DFT results

Compound	Symmetry	System	Theory	Remark	Result
zinc telluride	F-43m, No. 216	substitutional Mg impurity at the Zn site (MgZn), charge-neutral	HSE06 (partly with r2SCAN force constants) + T-matrix and Boltzmann transport	the same calculation in r2SCAN missed its lab check; the change in the bonds probably reaches beyond the atoms calculated	defect density threshold for 10% suppression of κ_ph at room temperature 9.9e+19 cm⁻³
rutile tin(IV) oxide	-	substitutional As impurity at the O site (AsO), charge state +3, off-site As (interstitial–vacancy-like), free-carrier scattering neglected, directionally averaged	PBEsol (partly with r2SCAN force constants) + T-matrix and Boltzmann transport	the same calculation in r2SCAN missed its lab check on dopants that give free carriers; the defect's scattering is probably a little low	defect density threshold for 10% suppression of κ_ph at room temperature 5.9e+18 cm⁻³; defect density threshold for 50% suppression of κ_ph at room temperature 7.8e+19 cm⁻³
wurtzite zinc monoxide	-	substitutional Cu impurity at the Zn site (CuZn), q = +1, 2 unpaired e⁻, directional avg., excl. free-carrier scattering	PBEsol (partly with r2SCAN force constants) + T-matrix and Boltzmann transport	the same calculation in r2SCAN missed its lab check on dopants that give free carriers; the defect's scattering is probably a little low; leaves out scattering by the defect's spin or reorientation; the change in the bonds probably reaches beyond the atoms calculated; from a small supercell, whose images affect the defect strongly; sensitive to a small gap between the defect's levels	defect density threshold for 10% suppression of κ_ph at room temperature 3.5e+19 cm⁻³; defect density threshold for 50% suppression of κ_ph at room temperature 5.3e+20 cm⁻³
IGZO	R3m, No. 160	substitutional W impurity at the In site (WIn), ordered model, q = +2, 1 unpaired electron(s), no phonon–free-carrier scattering, direction-averaged	r2SCAN + T-matrix and Boltzmann transport	this method missed its lab check on dopants that give free carriers; the defect's scattering is probably a little low; leaves out scattering by the defect's spin or reorientation; the change in the bonds probably reaches beyond the atoms calculated; the real, disordered material conducts heat much less well	defect density threshold for 10% suppression of κ_ph at room temperature 2.3e+19 cm⁻³; defect density threshold for 50% suppression of κ_ph at room temperature 5.1e+20 cm⁻³